First-principles data

## bare α-Al2O3 (0001) substrate, F atom (in C2H6FSi; bonded to Si, and to Al of the surface) of reacted SiMe3F (split into C2H6FSi (on Al and O) and CH3 (on Al)), adsorbed at an areal density of 0.73/nm²
r²SCAN on r²SCAN+rVV10 geometries results
remark: other products may be lower
Bader charge on F in the ground state: -0.89 e
Bader charge on core-ionised F, counting the hole's positive charge: -0.08 e
change in adsorbate Bader electron population from the ground state to the core-hole state (overestimates electron transfer): 0.13

## amorphous SiO2 with 4.1 Si-CH3 per nm², F atom (bonded to Si of the surface) of reacted XeF2 (split into Xe (with no bond to the surface), CH3F (with CH3 from the slab, with no bond to the surface) and F (on Si)), coverage 0.69 per nm²
r²SCAN on r²SCAN+rVV10 geometries results
remark: one small patch, and a learned potential made the glass; other products may be lower
Bader charge on F in the ground state: -0.85 e
Bader charge on core-ionised F, counting the hole's positive charge: -0.02 e
change in adsorbate Bader electron population from the ground state to the core-hole state (overestimates electron transfer): 0.17

## gaseous 2,2,2-trifluoroethanol (CF3CH2OH), F atom (bonded to C; one of 3 alike), isolated gas-phase molecule
r²SCAN on r²SCAN+rVV10 geometries results
Bader charge on F in the ground state: -0.67 e
Bader charge on core-ionised F, counting the hole's positive charge: 0.08 e
spread of the F 1s initial-state shifts across like atoms (highest minus lowest): 0.09 eV

## gaseous bis(hexafluoroacetylacetonato)palladium (Pd(hfac)2), F atom (bonded to C; one of 12 alike), isolated gas-phase molecule
r²SCAN on r²SCAN+rVV10 geometries results
Bader charge on F in the ground state: -0.65 e
Bader charge on core-ionised F, counting the hole's positive charge: 0.08 e
spread of the F 1s initial-state shifts across like atoms (highest minus lowest): 0.12 eV